Relaxed structures from a DFT study of B on Si's site next to Mg on Si's site in Si3N4 (P63/m)

They can include metastable forms, forms that only their symmetry keeps from distorting, and reference structures, such as a clean host or a free molecule. Many lattices were held, and may come from another functional. Learned potentials proposed many of the starting structures, and made any amorphous part.

A supercell with the defect (1 B, 1 Mg, 96 N and 70 Si atoms, charge -2, net moment 1 μB), relaxed in HSE06:
168
Lattice="0 -13.173 0 11.4082 -6.5865 0 -3.8027 6.5865 11.6245" pbc="T T T"
N 8.616 -15.342 0.729
Si 5.388 -14.595 0.728
B 2.367 -14.255 0.724
Si 10.021 -14.322 0.733
N 5.329 -12.877 0.73
N 1.383 -11.172 0.721
N 8.943 -11.218 0.734
Si -0.202 -10.495 0.72
Si 7.384 -10.474 0.733
N -0.007 -8.777 0.726
N 7.611 -8.766 0.725
N 4.816 -8.749 0.722
Si 1.583 -8.081 0.725
Si 9.21 -8.098 0.723
Si 6.226 -7.721 0.719
N 1.369 -6.372 0.725
N 9.007 -6.372 0.721
N 5.282 -4.637 0.72
Mg 3.47 -3.871 0.721
N 1.108 -2.12 0.724
N 3.708 -1.881 0.724
N 2.354 -13.412 2.08
Si 2.212 -11.701 2.145
Si 0.264 -2.663 2.138
N 10.398 -17.594 2.164
Si 7.801 -15.844 2.179
N 6.217 -15.118 2.167
N 9.985 -13.377 2.19
Si 5.195 -11.981 2.187
Si 9.802 -11.644 2.182
N 3.795 -10.972 2.178
N 6.582 -10.946 2.202
Si 4.003 -9.253 2.177
N 10.051 -8.551 2.167
N 2.421 -8.54 2.183
N 6.216 -6.798 2.19
Si 1.344 -5.434 2.215
Si 8.984 -5.425 2.175
Si 6.01 -5.059 2.153
N -0.038 -4.378 2.167
N 7.622 -4.38 2.216
N 2.658 -4.453 2.378
Si 2.413 -1.159 3.545
N 8.612 -15.334 3.635
Si 5.381 -14.694 3.622
Si 10.028 -14.33 3.643
N 5.221 -12.96 3.627
N 1.385 -11.222 3.609
N 8.97 -11.212 3.648
Si -0.201 -10.522 3.611
Si 7.401 -10.482 3.649
N -0.012 -8.807 3.632
N 4.82 -8.758 3.634
N 7.618 -8.774 3.649
Si 1.572 -8.117 3.64
Si 9.215 -8.106 3.617
Si 6.231 -7.738 3.632
N 9.023 -6.382 3.624
N 5.189 -4.612 3.642
Si 3.568 -3.949 3.647
N 1.005 -2.16 3.627
N 3.799 -2.207 3.576
N 1.314 -6.421 3.67
N 2.411 -0.219 5.037
Si 5.188 -12.02 5.084
Si 2.222 -11.67 5.058
N 3.81 -10.979 5.077
N 6.588 -10.995 5.097
Si 4.012 -9.262 5.085
N 2.425 -8.564 5.091
N -1.414 -6.8 5.107
N 6.199 -6.793 5.092
Si 1.383 -5.438 5.091
Si 8.988 -5.435 5.076
Si -1.586 -5.073 5.094
Si 6.015 -5.063 5.082
N 0.002 -4.391 5.091
N 2.794 -4.432 5.14
N 7.612 -4.389 5.098
Si 0.215 -2.675 5.068
Si 7.815 -2.672 5.088
N -1.375 -1.976 5.081
N 6.226 -1.969 5.079
N -1.011 2.162 5.059
N 8.621 -15.344 6.544
N 5.216 -12.972 6.535
N 1.39 -11.212 6.51
Si -0.199 -10.514 6.506
Si 7.401 -10.505 6.549
N 0.002 -8.792 6.543
N 4.816 -8.76 6.542
N 7.604 -8.788 6.545
Si 1.589 -8.109 6.546
Si 9.196 -8.109 6.53
Si 6.223 -7.742 6.542
N 9.008 -6.388 6.523
N 1.016 -2.169 6.527
N 3.806 -2.202 6.523
Si 5.396 -1.526 6.536
Si 2.426 -1.157 6.502
N 8.984 -11.215 6.551
Si -1.378 -7.747 6.568
N 1.406 -6.386 6.554
N 5.191 -4.615 6.551
Si 3.601 -3.921 6.557
N -1.005 2.153 7.927
Si 5.182 -12.022 7.989
N 3.808 -10.978 7.973
N 6.591 -11.01 7.995
Si 4.008 -9.261 7.998
N 2.422 -8.556 8.002
N -1.395 -6.805 8.031
N 6.187 -6.797 7.995
Si 1.385 -5.432 8
Si -1.583 -5.083 8.008
Si 6.024 -5.068 8.001
N 0.004 -4.391 7.99
N 2.786 -4.407 8.007
N 7.612 -4.391 7.996
Si 0.212 -2.673 7.982
Si 7.822 -2.675 8.004
N -1.379 -1.98 7.984
N 6.233 -1.973 7.988
N 2.403 -0.211 7.962
Si -2.417 1.148 7.985
Si 2.211 1.518 7.981
N 7.592 -8.807 9.445
N 4.808 -8.749 9.449
N 5.171 -4.621 9.447
Si 3.6 -3.895 9.446
N 1.018 -2.17 9.434
N 3.818 -2.187 9.426
Si -2.231 -1.532 9.434
Si 2.43 -1.152 9.427
N -2.488 0.164 9.406
N 5.223 0.205 9.44
N 1.386 1.971 9.423
Si -0.233 2.636 9.42
N -2.797 4.427 9.445
Si 7.402 -10.521 9.451
N -0.004 -8.794 9.495
Si 1.577 -8.106 9.459
Si -1.39 -7.745 9.526
Si 6.224 -7.744 9.451
N 1.415 -6.373 9.457
N -2.421 -4.636 9.456
Si 5.414 -1.52 9.452
N -1.144 2.133 10.689
Si 5.18 -12.011 10.892
N 3.819 -10.968 10.856
N 6.595 -11.008 10.899
Si 3.997 -9.258 10.904
N 2.414 -8.531 10.914
N 6.181 -6.79 10.902
Si 1.392 -5.395 10.896
Si -1.591 -5.114 10.921
Si 6 -5.057 10.91
N -0.008 -4.385 10.892
N 2.779 -4.359 10.891
N 7.569 -4.378 10.916
Si 0.2 -2.666 10.892
N -1.382 -1.955 10.891
N 6.25 -1.963 10.903
N 2.415 -0.213 10.872
Si -2.458 1.152 10.859
Si 2.207 1.526 10.913
Si -3.538 3.923 10.934
N -1.449 -6.825 10.99
